Computed values

With r2SCAN+rVV10, we obtain for Na$_2$Hg$_2$S$_3$ (space group I2$_1$3, cubic) a net magnetic moment μ of 0.0 μB/atom.
With r2SCAN+rVV10, we obtain for BiMnSe$_2$I (space group C2/m, monoclinic) a net magnetic moment μ of 0.0 μB/atom.
With DFT-r2SCAN, we obtain for LiCuO$_2$ (space group C2/m, monoclinic) a net magnetic moment μ of 0.0 μB/atom.
Calculations on Cs$_2$CrS$_2$ (space group Ibam, orthorhombic) with DFT-PBE yield a net magnetic moment μ of 0.0 μB/atom.
Calculations on Cs$_2$CuCoS$_2$Cl (space group I$\bar{4}$m2, tetragonal) with DFT-r2SCAN yield a net magnetic moment μ of 0.0 μB/atom.
With DFT-r2SCAN, we obtain for Rh$_3$Te$_2$ (space group Cmcm, orthorhombic) a net magnetic moment μ of 0.0 μB/atom.
Calculations on La$_2$RuRhGe$_2$ (space group P$\bar{4}$m2, tetragonal) with DFT-r2SCAN yield a net magnetic moment μ of 0.0 μB/atom.
Calculations on CsHgCl$_3$ (space group P4/mmm, tetragonal) with r2SCAN+rVV10 yield a net magnetic moment μ of 0.0 μB/atom.
With DFT-r2SCAN, we obtain for Y$_2$CdO$_2$Cl$_4$ (space group P2$_1$/m, monoclinic) a net magnetic moment μ of 0.0 μB/atom.
With r2SCAN+U, we obtain for Lu$_2$CoRhO$_6$ (space group P2$_1$/c, monoclinic) a net magnetic moment μ of 0.0 μB/atom.
Calculations on KCrAs (space group P4/nmm, tetragonal) with r2SCAN+rVV10 yield a net magnetic moment μ of 0.0 μB/atom.
With DFT-r2SCAN, we obtain for LiBeP (space group F$\bar{4}$3m, cubic) a net magnetic moment μ of 0.0 μB/atom.